Computed values

Compound; System; Functional; Remark; Surface energy (mean of both faces) [J m-2]; Energy relative to the bulk α (corundum, R-3c) phase [meV per cation]; Energy of the crystal that it was cut from relative to the bulk α (corundum, R-3c) phase [meV per cation]; Absolute electrostatic potential energy difference between the vacuum regions on either side of the slab [eV]
unsupported (001) nanosheet of 7 cation layers taken from the θ polymorph of Al2O3 (C2/m); indices based on a 11.8 × 2.9 × 5.6 Å unit cell, bare surfaces; r2SCAN+rVV10; not checked against measurements; 2.14; 403.1; 76.9; 1.77